DFT results

With r2SCAN+rVV10, we obtain for the (10-10) surface of KFeMo2O8 [P-3m1] (9.8 Å film) a largest spin moment on one atom of 2.879 μB.
With sX-LDA, we obtain for Be2La2O5 [C2/c, no. 15] a computed widest gap near the Fermi level of 5.565 eV and a computed gap between filled and empty levels of 5.565 eV.
With mBEEF, we obtain for Ti2NbPd8 [C2/m, no. 12] a density of states within about 0.4 eV of the Fermi level of 0.530 states/eV per atom.
With r2SCAN, we obtain for a (001) film of NiGaO3 (about 9 Å thick ({0001} on the underlying hexagonal axes), with Sc for the outermost Ga) a largest spin moment on one atom of 1.586 μB.
With PET-OMat-S (machine-learned potential), we obtain for Sc6NiGa5 [Cmmm, no. 65] a shear modulus (Hill average) of 32.91 GPa, a Young's modulus (Hill average) of 86.78 GPa, a Poisson's ratio (Hill average) of 0.318, a longitudinal speed of sound in a polycrystal of 4.930 km/s, a transverse speed of sound in a polycrystal of 2.546 km/s and an elastic Debye temperature of 321.1 K.
Calculations on a (001)-oriented scheelite-type calcium molybdate surface (t_film = 11.3 Å) with LDA yield an electron affinity of 4.47 eV.
With PBEsol, we obtain for Ni4In3Bi3 [Pm, no. 6] a lattice constant a of 4.980 Å, a lattice constant b of 4.176 Å, a lattice constant c of 9.595 Å and a β of the conventional cell of 97.58 °.
With r2SCAN, we obtain for a (110)-oriented zircon-type scandium arsenate surface [I4_1/amd, no. 141] (t_film = 4.8 Å) a surface energy of 0.95 J/m2.
With r2SCAN+D4, we obtain for a (010)-oriented GaAl4P4As surface [Cm, no. 8] (t_film = 3.9 Å) an electron affinity of 3.65 eV.
With r2SCAN+SOC, we obtain for the point defect Al_Sn in NiCuSn4 [P4/mmm, no. 123] (1-in-16 replacement) a density of states within about 0.4 eV of the Fermi level of 0.361 states/eV per atom.
With r2SCAN-L, we obtain for Mg6BiSbN [F-43m, no. 216] a density of states within about 0.4 eV of the Fermi level of 0.410 states/eV per atom and an energy of mixing from Mg6Bi2N and Mg6Sb2N in the Fm-3m structure of 3.317 meV/atom.
With HSE06, we obtain for a (010)-oriented Ba2GeNAs surface [P2_1/m, no. 11] (t_film = 6.3 Å) an electron affinity of 2.28 eV.
Calculations on the neutral point defect v_As (site 2 of 2) in Sn4As3S [Cmmm, no. 65] (32-atom supercell, referenced to the pure elements) with HSE06 (remark: doubtful: it includes the strain energy of another functional's geometry) yield a formation energy of 0.55 eV.
Calculations on the (11-20) surface of B2PSb [R3m] (3.5 Å film) with sX-LDA yield an electron affinity of 4.21 eV.
With r2SCAN, we obtain for the neutral point defect As_S (site 2 of 2) in Sc4SiAsS2 [P2/m, no. 10] (supercell of 32 atoms) a mean outward shift of the defect site's first shell of neighbours of 0.001 Å and a largest shift of a host atom of 0.017 Å.
Calculations on the point defect Zn_Mn in V2MoMn [Fm-3m, no. 225] (1-in-8 replacement) with TM (remark: doubtful: it includes the strain energy of another functional's geometry) yield a substitution energy of 0.87 eV.